Computed values

PBEsol, with the gap widened to HSE06's gives Sr2OBr2 (Ibam, orthorhombic) (carriers: electrons) an electronic permittivity with the gap widened to HSE06's of 3.1 and a static permittivity with the gap widened to HSE06's of 10.3.

PBEsol, with the gap widened to HSE06's predicts that LiRhSeS (P3m1) (carriers: holes) has an electronic permittivity with the gap widened to HSE06's of 11.7 and a static permittivity with the gap widened to HSE06's of 16.7.

PBEsol, with the gap widened to HSE06's predicts that AuCl (Cmme, orthorhombic) (carriers: holes) has an electronic permittivity with the gap widened to HSE06's of 4.9 and a static permittivity with the gap widened to HSE06's of 5.6.

PBEsol, with the gap widened to HSE06's gives zinc-blende ZnS (F-43m) (carriers: holes) an electronic permittivity with the gap widened to HSE06's of 5.2 and a static permittivity with the gap widened to HSE06's of 8.4.

PBEsol, with the gap widened to HSE06's predicts that wurtzite BeO (P63mc) (carriers: holes) has an electronic permittivity with the gap widened to HSE06's of 2.9 and a static permittivity with the gap widened to HSE06's of 6.9.

PBEsol, with the gap widened to HSE06's predicts that Pb2SeBr2 (P-3m1, trigonal) (carriers: electrons) has an electronic permittivity with the gap widened to HSE06's of 6.8 and a static permittivity with the gap widened to HSE06's of 38.8.

PBEsol, with the gap widened to HSE06's predicts that NaZnP (F-43m, cubic) (carriers: holes) has an electronic permittivity with the gap widened to HSE06's of 8.8 and a static permittivity with the gap widened to HSE06's of 14.9.

PBEsol, with the gap widened to HSE06's gives KNbSe2 (P63/mmc, hexagonal) an electronic permittivity with the gap widened to HSE06's of 10.1 and a static permittivity with the gap widened to HSE06's of 11.7.

PBEsol, with the gap widened to HSE06's gives antifluorite K2Se an electronic permittivity with the gap widened to HSE06's of 3.0 and a static permittivity with the gap widened to HSE06's of 5.9.

PBEsol, with the gap widened to HSE06's predicts that CsMgH3 (R-3m, rhombohedral) (carriers: holes) has an electronic permittivity with the gap widened to HSE06's of 3.4 and a static permittivity with the gap widened to HSE06's of 8.4.

PBEsol, with the gap widened to HSE06's predicts that Au2S (Pbcm, orthorhombic) (carriers: holes) has an electronic permittivity with the gap widened to HSE06's of 7.8 and a static permittivity with the gap widened to HSE06's of 7.9.

PBEsol, with the gap widened to HSE06's gives RbTlO2 (R-3m, rhombohedral) (carriers: electrons) an electronic permittivity with the gap widened to HSE06's of 4.5 and a static permittivity with the gap widened to HSE06's of 13.6.